Simulation summary

Compound  Space group  Case  Functional  Result
NbTa2TiC4  Cmmm, #65  germanium at the carbon position (GeC) (next to 1 Nb, 4 Ta and 1 Ti), 25% Ge  LDA  lattice constant a 6.658 Å; lattice constant b 9.121 Å; lattice constant c 3.202 Å; mean distance from the doped site to its 6 nearest neighbours 2.467 Å; change in volume per atom 14.91 %
Cd5Se4Te  I-4m2  -  GGA-PBE  lattice constant a 4.452 Å; lattice constant c 31.31 Å